Simulation summary

ordered AlSb0.5As0.5 (space group P-4m2), point defect Sc_Al, atomically ordered alloy by HSE06 hybrid DFT -> shortest Sc–As bond length, q = 0 2.62 Å, off-center displacement of Sc (charge state 0) 0.17 Å